We ran r2SCAN+rVV10 on the band of the O-H stretch of weakly hydrogen-bonded OH bonded to Si (the higher in wavenumber of 2 such; one mode per cell) at the reacting site before the step O-SiMe3* + AlMe2(OiPr) → O-AlMe(OiPr)* + SiMe4 (earlier: SiMe3(NMe2) binds at O-H and loses NMe2 as HNMe2) on (101)-oriented alpha-cristobalite SiO2 with 4.9 Q3 Si-OH surface sites per nm² (1.6 nm² surface cell) (remark: not checked against measurements) and found that its IR intensity per cell with the field normal to the surface is 1.7 km/mol.
We ran PBEsol on the band of the Si-H stretch of SiH bonded to Ge and two Si (one mode per cell) at the reacting site after the step SiHCl3(g) → SiCl3* + H* (at the two atoms of one dimer (bare Si and bare Ge)) on clean, 2×1-reconstructed (001) face of silicon (2.4 nm² surface cell) (remark: not checked against measurements; the product may have lower forms) and found that its IR intensity per cell with the field normal to the surface is 6.2 km/mol.
We ran rev-vdW-DF2 on the band of the rock of CH3 bonded to Al (the lower in wavenumber of 2 such; one mode per cell) at the reacting site after the step AlMe3 → AlMe2* + Me* on clean Ru(0001) surface (1.0 nm² surface cell) (remark: not checked against measurements; the product may have lower forms) and found that its IR intensity per cell with the field normal to the surface is 1.3 km/mol.
We ran PBEsol on the band of the N-H stretch of hydrogen-bonded NH2 bonded to Si (the lower in wavenumber of 2 such; one mode per cell) at the reacting site after the step N-Hf(NH2)(NMe2)2* + NH3 → N-Hf(NH2)2(NMe2)* + HNMe2 (earlier: Hf(NMe2)4 binds at N-H and loses NMe2 as HNMe2, then NH3 replaces the grafted group's NMe2 with NH2, releasing HNMe2) on β-Si3N4(0001) with 6.0 NH2 and 6.0 NH per nm² (1.5 nm² cell) (remark: not checked against measurements; another conformer than in r2SCAN+rVV10; the product may have lower forms; rough, from few k-points) and found that its in-plane IR intensity per cell (x + y) is 340 km/mol.
We ran PBEsol on the band of the rock of CH3 bonded to N (mixed with the rock of CH3 bonded to C; the lower in wavenumber of 2 such; 2 modes per cell) at the reacting site after the step Ge-H* + Hf(NEtMe)4 → Ge-NEtMe* + HfH(NEtMe)3 on H-passivated Ge(100)-2×1 surface made up of H–Ge–Ge–H dimers (1.3 nm² surface cell) (remark: not checked against measurements; the product may have lower forms) and found that its IR intensity per cell with the field normal to the surface is 0.6 km/mol.
We ran PBEsol on the band of the bend of OH bonded to two Zn (one mode per cell) at the reacting site after the step O-H* + TiCl4 → O-TiCl3* + HCl on amorphous InGaZnO4 with a surface OH density of 6.9 nm⁻² (1.2 nm² surface cell) (remark: not checked against measurements; one small patch, and a learned potential made the glass; the product may have lower forms) and found that its IR intensity per cell with the field normal to the surface is 0.2 km/mol.
When the band of the C-O stretch of O bonded to C and two Mo (the highest in wavenumber of 3 such; one mode per cell) at the reacting site after the step Ru(dmbd)(CO)3 → Ru(dmbd)(CO)2* + CO* (dmbd = 2,3-dimethylbutadiene) on clean Mo(110) surface (1.1 nm² surface cell) is calculated with PBEsol (remark: not checked against measurements; the product may have lower forms), the IR intensity per cell with the field normal to the surface is 10 km/mol.